Formula & Symmetry & Functional & Remark & Incompressibility [GPa] \\
\hline
Al4GaInP2As4 & C2/m & MACE-MPA-0 (machine-learned potential) & - & 84 \\
CoPtGe$_{4}$ & R$\bar{3}$m, rhombohedral & PET-OMat-S (machine-learned potential) & - & 119 \\
spinel Sc$_{2}$ZnO$_{4}$ & - & SevenNet-l3i5 (machine-learned potential) & - & 144 \\
BaAgZn$_{2}$ & R3m, rhombohedral & PBEsol & - & 43 \\
La$_{6}$Sn$_{3}$O$_{2}$ & I4/mmm, tetragonal & SevenNet-0 (machine-learned potential) & - & 56 \\
MgAg$_{2}$Zn & P4/mmm, tetragonal & WC & - & 95 \\
CsK$_{2}$CdF$_{5}$ & Immm, orthorhombic & PET-MAD-S 1.6 (machine-learned potential) & - & 39 \\
YLuBiSbO$_{8}$ & C2, monoclinic & PBEsol & - & 148 \\
Ga2Al2B3As7 & I-4m2 & PBEsol & - & 91 \\
Y$_{5}$Au$_{4}$Al & P4/mmm, tetragonal & PET-OMat-S (machine-learned potential) & - & 76 \\
RbAgHgSe$_{2}$ & I$\bar{4}$m2, tetragonal & PET-MAD-S 1.6 (machine-learned potential) & - & 25 \\
CrPd$_{4}$ & I4/m, tetragonal & PBEsol & not the ground state & 187 \\
YCuOSe & P4/nmm & SevenNet-0 (machine-learned potential) & - & 85 \\
CaRhP & I4$_{1}$md, tetragonal & PET-MAD-S 1.6 (machine-learned potential) & - & 112 \\
CaY5Ru4 & P4/mmm & PBEsol & - & 73 \\
Rh$_{5}$AgIn$_{4}$ & P4/mmm, tetragonal & PET-MAD-S 1.6 (machine-learned potential) & - & 147 \\
HfZrAg & I4mm, tetragonal & MACE-MPA-0 (machine-learned potential) & - & 106 \\
K2CuCoH6 & P-3m1 & PBEsol & - & 30 \\
MnSn$_{4}$Te$_{4}$Se & I4, tetragonal & MACE-MPA-0 (machine-learned potential) & - & 38 \\
Cs4Mg2SnSi & Amm2 & r2SCAN & - & 12 \\
Rh$_{3}$Ni & Fmmm, orthorhombic & r2SCAN & - & 257 \\
Mg$_{2}$Hg$_{4}$S$_{2}$Te$_{3}$Se & P1, triclinic & PBEsol & - & 45 \\
MgMnBi$_{2}$S$_{4}$Cl$_{2}$ & C2/m, monoclinic & PET-OMat-S (machine-learned potential) & not the ground state & 34 \\
Hf$_{2}$Ir$_{6}$B & Fm$\bar{3}$m, cubic & MACE-MPA-0 (machine-learned potential) & - & 298 \\
Pt2Ni3Cu2Al7 & Amm2 & PET-OMat-S (machine-learned potential) & - & 152 \\
V$_{2}$RhPt$_{3}$ & Pmm2, orthorhombic & PET-OMat-S (machine-learned potential) & - & 230 \\
Ga$_{6}$P$_{5}$As & C2, monoclinic & GFN1-xTB (tight binding) & - & 67 \\
V4WIr5 & P4/mmm & PET-OMat-S (machine-learned potential) & - & 268 \\
Sr$_{2}$Ga$_{2}$TaNbO$_{10}$ & P$\bar{1}$, triclinic & SevenNet-0 (machine-learned potential) & - & 103 \\
Ta$_{8}$VMo$_{3}$ & I4mm, tetragonal & PBEsol & - & 223 \\
Mo2NbVSe8 & Pmm2 & r2SCAN+D3(BJ) & - & 48 \\
Cs$_{2}$TeCl$_{4}$Br$_{2}$ & I4/mmm, tetragonal & PBEsol & - & 11 \\